Within r²SCAN, CsK<sub>2</sub>Au<sub>3</sub>As<sub>2</sub> (space group No. 166) is found to have a density of 6.77 g/cm³, an energy above competing phases of -17 meV/atom and a cohesive energy of 2.89 eV/atom.